amorphous SiO₂ film surface with an areal OH density of 4.1/nm², reaction [C2H3O2]* + HfCp(NMe2)3 → NMe2* + [C2H3O2]Hf(C5H5)(NMe2)2 (HfCp(NMe2)3 = (cyclopentadienyl)tris(dimethylamido)hafnium) at a full inhibitor layer of acetic acid (bound by AcOH + OH* → C2H3O2* + H2O; 3.4 per nm²), less one molecule per cell,, 1.45 nm² supercell, gas pressure 10 Pa by transition-state theory on optB88-vdW//r2SCAN+rVV10 (remark: not checked against measurements; an unconfirmed saddle; one patch of a glass that a learned potential made; the slab has a lower form; with estimated vibrations) -> log10 of the forward rate constant from the adsorbed state (s⁻¹) at 250 °C -1.9